Computed values

Formula & Space group & Theory & Remark & Magnetic moment [μ_B/atom] \\
\hline
Ac4PoTe5 & P21/c & r²SCAN+rVV10 & - & 0.00 \\
LiBiSeI2 & P3c1 & r²SCAN+rVV10 & - & 0.00 \\
Sn3V4O16 & P-1 & DFT (r2SCAN) & - & 0.00 \\
ScZr₄N₄ & I4/m & DFT (r2SCAN) & - & 0.00 \\
LiSc₂Hf₄Hg₂B₁₂ & P3̄m1 & DFT (r2SCAN) & - & 0.00 \\
BaCaSiO₄ & P2₁2₁2₁ & DFT (r2SCAN) & - & 0.00 \\
EuZn₁₅Ge₁₆As₂₄P₈ & P1 & DFT (r2SCAN) & the magnetic order is undecided & 0.11 \\
Ni₃InC & Cmcm & DFT (r2SCAN) & - & 0.00 \\
Na₂ZnSiSe₃S & Pc & r²SCAN+rVV10 & - & 0.00 \\
Cu2OCl2 & Fddd & DFT (r2SCAN) & - & 0.00 \\
Na₂SnSe₂S & C2/m & DFT (r2SCAN) & - & 0.00 \\
Ba₂ZrSe₂S₂ & Pbam & DFT (r2SCAN) & - & 0.00 \\
Eu₂BiO & I4/mcm & r²SCAN+rVV10 & - & 3.47 \\
NaLi₁₁Cu₅AgSn₆ & P3m1 & DFT (r2SCAN) & - & 0.00 \\
SrLa₃Al₄O₁₂ & P4/mmm & DFT (r2SCAN) & the magnetic order is undecided & 0.05 \\
K₆FeW₂O₁₂ & C2/m & r²SCAN+U & - & 0.00 \\
K₄Ba₈SbAs₃O₄ & Pm & r²SCAN+rVV10 & - & 0.00 \\
Ba₂NiRhP₂ & Cmc2₁ & DFT (r2SCAN) & the magnetic order is undecided & 0.00 \\
ZnSb2F8 & C2/m & r²SCAN+rVV10 & - & 0.00 \\
NdFeB₄ & Pbam & DFT (r2SCAN) & 4f moments left out & 0.28 \\
Hf₂WC₃ & P6₃/mmc & DFT (r2SCAN) & - & 0.00 \\
BeCO3 & P3121 & r²SCAN+rVV10 & - & 0.00 \\
Ni₄BiSb₃ & P6̄m2 & DFT (r2SCAN) & - & 0.00 \\
BaLaSbO & P4/nmm & r²SCAN+rVV10 & - & 0.00 \\